Calculated properties

chalcopyrite silver indium ditelluride, In-site Pb, 1/8 substitution
functional: rev-vdW-DF2
remark: doubtful
net spin magnetization integrated over the cell: 0.407 μB
maximum site-projected spin moment: 0.038 μB